Within r²SCAN, Fe5Co2Rh [I4/mmm, No. 139] is found to have a volume of 12.0 Å³/atom. Within PBEsol, C substituting for Zn in Zn2SiO4 [I-42d] (1 in 8) is found to have a substitution energy of 6.63 eV. Within r²SCAN, a neutral tellurium-site vacancy (next to 3 Cd and 1 Mg) in MgCd3ZnTe5 [Cm, No. 8] (supercell of 30 atoms) is found to have a mean outward shift of the defect site's first shell of neighbours of -0.289 Å and a largest shift of a host atom of 0.856 Å. Within PBEsol, a neutral aluminum antisite on the calcium site in Ca2Rh3Al [R-3m, No. 166] (supercell of 24 atoms) is found to have a density of states within about 0.4 eV of the Fermi level of 0.665 states/eV per atom. Within HSE06, a (001) slab of Hf6CuZn5 [Immm, No. 71] (slab thickness = 20.7 Å) is found to have a density of states within about 0.2 eV of the Fermi level of 0.491 states/eV per atom. Within OFR2, an arsenic atom occupying a phosphorus lattice site in La3Rh9P2 [P-3m1, No. 164] (1/4 substitution) is found to have a density of states within about 0.4 eV of the Fermi level of 0.624 states/eV per atom. Within PBEsol, a tungsten atom occupying an aluminum lattice site in chalcopyrite CuAlS2 (1/8 substitution) is found to have a net spin moment of the cell of 1 μB and a largest spin moment on one atom of 0.509 μB. A (100) slab of ZrNi2Al5 [I4/mmm, No. 139] (slab thickness = 4.0 Å) was studied in r²SCAN, where its work function equals 4.33 eV. Within PBEsol, Li3Ta3O8N [P-1, No. 2] (closely spaced impurity pair) (remark: doubtful) is found to have a theoretical widest gap near the Fermi level of 1.905 eV. CsK2AsO4 [I-42m, No. 121] was studied in PBEsol, where its elastic constant C33 equals 36.02 GPa, its elastic constant C44 equals 10.05 GPa, its Poisson's ratio (Hill average) equals 0.366, its longitudinal speed of sound in a polycrystal equals 3.608 km/s, its transverse speed of sound in a polycrystal equals 1.657 km/s and its elastic Debye temperature equals 205.1 K. Ti2NbC2N [I4mm, No. 107] was studied in PET-OMat-S (machine-learned potential), where its shear modulus (Hill average) equals 165.9 GPa, its Young's modulus (Hill average) equals 412.0 GPa, its elastic constant C11 equals 490.5 GPa, its elastic constant C12 equals 184.5 GPa, its elastic constant C13 equals 131.7 GPa and its elastic constant C33 equals 519.7 GPa. Within MACE-MPA-0 (machine-learned potential), Cr5Ge3C [P63/mcm, No. 193] is found to have a shear modulus (Hill average) of 85.43 GPa, a Young's modulus (Hill average) of 215.3 GPa, an elastic constant C11 of 262.2 GPa, an elastic constant C12 of 111.8 GPa, an elastic constant C13 of 87.92 GPa and an elastic constant C33 of 250.4 GPa. Within r2SCAN+D3(BJ), a sheet of InSbTe3 [Pnma] (2 layers) is found to have an electron effective mass of 0.32 m_e. Sr2FeAlO6 [P4/mmm, No. 123] was studied in HSE06 (remark: doubtful), where its density of states within about 0.4 eV of the Fermi level equals 0.158 states/eV per atom and its spin polarisation near the Fermi level equals -51.38 %. Within AM05, a neutral lead-site vacancy (site 1 of 3) in SrPb3Ti4O12 [Amm2, No. 38] (relative to the pure elements, supercell of 40 atoms) (remark: doubtful: it includes the strain energy of another functional's geometry) is found to have a formation energy of 4.29 eV. Within PBEsol, a (10-10) film of MgLaCu2 (about 8 Å thick, with Au for the outermost Cu) is found to have a work function of 3.44 eV. Within PBEsol, a neutral scandium-site vacancy in ScAgTe2 [R3m, No. 160] (relative to the pure elements, supercell of 28 atoms) is found to have a formation energy of 4.34 eV. Within PBEsol, a (11-20) slab of TiNb2Ru3 [P-3m1, No. 164] (slab thickness = 8.8 Å) (remark: doubtful) is found to have a density of states within about 0.2 eV of the Fermi level of 0.644 states/eV per atom. Within r²SCAN, a (100) slab of SrPd4In6 [I-42m, No. 121] (slab thickness = 10.5 Å) is found to have a density of states within about 0.2 eV of the Fermi level of 0.547 states/eV per atom. Within r²SCAN, a (001) slab of InHBr [C2/m, No. 12] (slab thickness = 17.9 Å) is found to have a theoretical band gap of 2.78 eV. Be4FeRu3Si4 [Imm2, No. 44] was studied in PBEsol (remark: doubtful: it relaxed to a cell whose proportions differ from the given one's by over 8%), where its theoretical band gap equals 0.00 eV. Within RS-DDH, a neutral selenium-site vacancy (site 3 of 3) in Zn6SSe5 [Pmm2, No. 25] (supercell of 24 atoms) is found to have a theoretical widest gap near the Fermi level of 1.832 eV and a theoretical gap between filled and empty levels of 1.832 eV. Within SevenNet-0 (machine-learned potential), In2GaAlO6 [R-3] is found to have an elastic constant C44 of 60.58 GPa, a Poisson's ratio (Hill average) of 0.274, a longitudinal speed of sound in a polycrystal of 6.070 km/s, a transverse speed of sound in a polycrystal of 3.385 km/s and an elastic Debye temperature of 504.8 K. A niobium atom occupying a hafnium lattice site in HfSe3 [P21/m, No. 11] (1/8 substitution) was studied in PBEsol+DMFT, where its largest lasting moment of a d shell in the paramagnet equals 0.140 μB and its largest instantaneous moment of a d shell equals 1.665 μB. Within HSE06, a selenium atom occupying an astatine lattice site (22-fold site) in BaH2At [Cm, No. 8] (1/8 substitution) is found to have a theoretical widest gap near the Fermi level of 3.355 eV and a theoretical gap between filled and empty levels of 0.000 eV. Within MVS, Cs2SrMnBr6 [P-3m1, No. 164] is found to have a largest spin moment on one atom of 4.537 μB. Within HSE06, HfSnSe4 [P-3m1, No. 164] is found to have a theoretical widest gap near the Fermi level of 1.137 eV and a theoretical gap between filled and empty levels of 1.137 eV. PbBi2O6 [P-31m] was studied in AM05, where its formation energy equals -0.89 eV/atom. An arsenic atom occupying a sulfur lattice site (site 2 of 3) in Si2S3Se [Cm, No. 8] (1/24 substitution) was studied in mBJ, where its net spin moment of the cell equals 1 μB and its largest spin moment on one atom equals 0.417 μB. PtCuAl [P-3m1] was studied in HSE06, where its density of states within about 0.2 eV of the Fermi level equals 0.252 states/eV per atom. Within PET-OMat-S (machine-learned potential), a phosphorus atom occupying a tellurium lattice site (next to 1 Cd and 3 Zn) in MgCd2ZnTe4 [R3m, No. 160] (1/16 substitution) is found to have a substitution energy of 1.06 eV. Within PBEsol, a neutral Zn vacancy (next to 2 Ga and 1 Zn) in Ba3Zn4Ga2 [C2/m] (27-atom cell) is found to have a density of states within about 0.4 eV of the Fermi level of 0.884 states/eV per atom.